First-principles data

Formula	System	Theory	Remark	Result
bare Ta(110)	ordered monolayer of the phosphonic acid C6H7O3P (R-PO(OH)2 → RPO3* + H2, R = phenyl), 4.35 molecules per nm², 2 per cell	rev-vdW-DF2	this kind of calculation missed its lab check; such changes were mostly too negative	coating-induced work function change -2.26 eV
pristine GaN(10-10)	ordered monolayer of the sulfonic acid C6H6O3S (R-SO3H → RSO3* + H*, R = phenyl, H* on a surface anion), 2-molecule cell, 2.43 molecules/nm²	optB88-vdW on rev-vdW-DF2 geometries	this kind of calculation missed its lab check; such changes were mostly too negative	coating-induced work function change Δφ from the vacuum level shift under flat-band conditions -0.60 eV
pristine TiN(100)	ordered monolayer of the carboxylic acid C12H24O3 (R-COOH → RCOO* + ½ H2, R = 11-hydroxyundecyl), 1-molecule cell, 3.74 molecules/nm²	BEEF-vdW on rev-vdW-DF2 geometries	this kind of calculation missed its lab check; such changes were mostly too negative	coating-induced work function change 0.75 eV
clean Ni(111)	ordered monolayer of the carboxylic acid C5H10O2 (R-COOH → RCOO* + ½ H2, R = butyl), 1-molecule cell, 3.85 molecules/nm²	rev-vdW-DF2	this kind of calculation missed its lab check; such changes were mostly too negative	coating-induced work function change -1.37 eV
clean Pt(111)	ordered monolayer of the phosphonic acid C6H6F9O3P (R-PO(OH)2 → RPO3H* + ½ H2, R = 1H,1H,2H,2H-perfluorohexyl), 1-molecule cell, 3.75 molecules/nm²	r2SCAN+rVV10 on rev-vdW-DF2 geometries	this kind of calculation missed its lab check; such changes were mostly too negative	coating-induced work function change 0.06 eV
clean Ag(111)	ordered monolayer of C6H6O (R-OH → RO* + ½ H2, R = phenyl), 1-molecule cell, 3.47 molecules/nm²	rev-vdW-DF2	this kind of calculation missed its lab check; such changes were mostly too negative	coating-induced work function change -0.06 eV
bare rutile TiO2(110)	ordered monolayer of the carboxylic acid C7H5F9O2 (R-COOH → RCOO* + H*, R = 1H,1H,2H,2H-perfluorohexyl, H* on a surface anion), 2.09 molecules per nm², 2 per cell	BEEF-vdW on rev-vdW-DF2 geometries	this kind of calculation missed its lab check; sensitive to the slab's thickness; such changes were mostly too negative	coating-induced work function change Δφ from the vacuum level shift under flat-band conditions -0.78 eV
clean Ir(111)	ordered monolayer of the alcohol C12H26O (R-OH → RO* + ½ H2, R = dodecyl), 1-molecule cell, 3.93 molecules/nm²	BEEF-vdW on rev-vdW-DF2 geometries	this kind of calculation missed its lab check; such changes were mostly too negative	coating-induced work function change -1.11 eV